DFT results

r2SCAN-D4//ωB97X-D3(BJ) predicts that SiH$_3$N(CH$_3$)$_2$ + Al(CH$_3$)$_3$ → SiH$_2$(CH$_3$)(N(CH$_3$)$_2$) + AlH(CH$_3$)$_2$ (ligand exchange, gas phase) (remark: not checked against measurements) has an enthalpy of reaction at 298 K of -1.9 kJ/mol. r2SCAN+rVV10//PBE0-D3(BJ) predicts that the gas-phase reaction Ru(Me-amd)2(CO)2 → RuH(Me-amd)(CO)2 + CH3NC(CH3)NCH2 (Me-amd: N,N'-dimethylacetamidinate) (remark: not checked against measurements) has a reaction enthalpy at 298 K of 205.7 kJ/mol. ωB97M(2)//PBE0-D3(BJ) gives the gas-phase reaction SiBr3Cl → SiBr2Cl + Br a reaction enthalpy at 298 K of 375.2 kJ/mol. PBE0-D3(BJ) predicts that the gas-phase reaction RuH2(PF3)4 → Ru(PF3)4 + H2 (remark: not checked against measurements) has a reaction enthalpy at 298 K of 155.8 kJ/mol and an entropy of reaction at 298 K and 1 bar of 112 J/(mol K). ωB97M-V//ωB97X-D3(BJ) gives the gas-phase protolysis Pt(MeCp)(CH3)3 + N2H4 → Pt(NH2NH)(MeCp)(CH3)2 + CH4 (remark: this method missed its lab check on transition metals' reaction enthalpies) an enthalpy of reaction at 298 K of 0.9 kJ/mol, a reaction free energy ΔG at 100 °C and 1 bar of 16.9 kJ/mol, a reaction free energy ΔG at 200 °C and 1 bar of 20.7 kJ/mol, a reaction free energy ΔG at 300 °C and 1 bar of 24.4 kJ/mol and a reaction free energy ΔG at 400 °C and 1 bar of 28.0 kJ/mol. PBE0-D3(BJ) predicts that the gas-phase reaction Al(C2H5)2Cl → Al(C2H5)2 + Cl (remark: not checked against measurements) has a reaction enthalpy at 298 K of 499.8 kJ/mol and an entropy of reaction at 298 K and 1 bar of 131 J/(mol K). ωB97M-V//ωB97X-D3(BJ) gives the gas-phase ligand exchange Cu(dmap)2 + SiH2Cl2 → Cu(dmap)Cl + SiH2ClOCH(CH2N(CH3)2)(CH3) (dmap: 1-dimethylamino-2-propoxide) (remark: not checked against measurements) an enthalpy of reaction at 298 K of -36.2 kJ/mol, a reaction free energy ΔG at 100 °C and 1 bar of -46.5 kJ/mol, a reaction free energy ΔG at 200 °C and 1 bar of -49.4 kJ/mol, a reaction free energy ΔG at 300 °C and 1 bar of -52.2 kJ/mol and a reaction free energy ΔG at 400 °C and 1 bar of -55.0 kJ/mol. optB88-vdW//PBE0-D3(BJ) predicts that the gas-phase reaction iPr-dad → CH3CH(CH3)NCHCHNCHCH3 + CH3 (iPr-dad: 1,4-diisopropyl-1,4-diazabutadiene) has a reaction enthalpy at 298 K of 267.7 kJ/mol. r2SCAN-D4//PBE0-D3(BJ) gives the gas-phase reaction Sr(C5Me5)2 + NH3 → Sr(C5Me5)(NH2) + C5Me5H (remark: not checked against measurements) a reaction enthalpy at 298 K of 128.8 kJ/mol. PBE0-D3(BJ)//ωB97X-D3(BJ) predicts that the gas-phase ligand-exchange reaction ScCl$_3$ + SiH(CH$_3$)$_3$ → ScHCl$_2$ + SiCl(CH$_3$)$_3$ (remark: not checked against measurements) has an enthalpy of reaction at 298 K of 106.9 kJ/mol. CCSD(T)//PBE0-D3(BJ) gives the gas-phase reaction CH3C(O)CHCCH2 → CH3CO + CH2CCH (remark: not checked against measurements) a reaction enthalpy at 298 K of 315.9 kJ/mol. r2SCAN-D4//PBE0-D3(BJ) predicts that the gas-phase reaction SbH2(SiH3) → SbH + SiH4 (remark: not checked against measurements) has a reaction enthalpy at 298 K of 119.6 kJ/mol. r2SCAN-D4//ωB97X-D3(BJ) gives the abstraction InCl$_3$(g) + CH$_3$(g) → InCl$_2$(g) + CH$_3$Cl(g) an enthalpy of reaction at 298 K of 13.6 kJ/mol. r2SCAN+rVV10//PBE0-D3(BJ) gives the gas-phase reaction cyclo[C(CH2CH3)CH2CH2CHCHCH] → cyclo[C(CHCH3)CH2CHCHCHCH] + H2 (remark: not checked against measurements) a reaction enthalpy at 298 K of 99.0 kJ/mol. CCSD(T)//PBE0-D3(BJ) gives the gas-phase reaction Zn(OEt)2 + H2O → Zn(OH)(OEt) + EtOH (remark: not checked against measurements) a reaction enthalpy at 298 K of 2.6 kJ/mol. CCSD(T)//PBE0-D3(BJ) gives the gas-phase reaction ZnHEt → ZnH2 + C2H4 (remark: not checked against measurements) a reaction enthalpy at 298 K of 109.1 kJ/mol. r2SCAN-D4//PBE0-D3(BJ) predicts that the gas-phase reaction LaI3 + H2O → LaI2(OH) + HI (remark: not checked against measurements) has a reaction enthalpy at 298 K of 29.3 kJ/mol. ωB97M-V//PBE0-D3(BJ) gives the gas-phase reaction AlH(CH3)Br → AlHBr + CH3 (remark: not checked against measurements) a reaction enthalpy at 298 K of 352.6 kJ/mol. PBE0-D3(BJ)//ωB97X-D3(BJ) predicts that the oxidative addition reaction Pt(CH$_3$)$_2$(CO) + Si$_2$H$_6$ → Pt(SiH$_3$)$_2$(CH$_3$)$_2$(CO) in the gas phase (remark: the same calculation in ωB97M-V missed its lab check on transition metals' reaction enthalpies; a species has a lower, rearranged form; the bond is only partly broken in the product) has an enthalpy of reaction at 298 K of -111.6 kJ/mol. CCSD(T)//PBE0-D3(BJ) gives the gas-phase reaction Si2Cl6 → SiCl2SiCl3 + Cl (remark: not checked against measurements) a reaction enthalpy at 298 K of 444.2 kJ/mol. r2SCAN-D4//ωB97X-D3(BJ) predicts that the gas-phase abstraction Ru(dmbd)(CO)3 + CH3 → Ru(CH3C(CH2)C(CH2)CH2)(CO)3 + CH4 (dmbd: 2,3-dimethylbutadiene) (remark: the same calculation in ωB97M-V missed its lab check on transition metals' reaction enthalpies) has an enthalpy of reaction at 298 K of -52.4 kJ/mol. CCSD(T)//PBE0-D3(BJ) gives the gas-phase reaction Sn(NMe2)4 + HF → SnF(NMe2)3 + HNMe2 (remark: not checked against measurements) a reaction enthalpy at 298 K of -55.3 kJ/mol. r2SCAN-D4//PBE0-D3(BJ) gives the gas-phase reaction GaH2(NHtBu) → GaH + tBuNH2 (remark: not checked against measurements) a reaction enthalpy at 298 K of 131.3 kJ/mol. CCSD(T)//PBE0-D3(BJ) gives the gas-phase reaction SiCl3(NEtMe) → SiHCl3 + MeN=CHMe (remark: not checked against measurements) a reaction enthalpy at 298 K of 147.0 kJ/mol.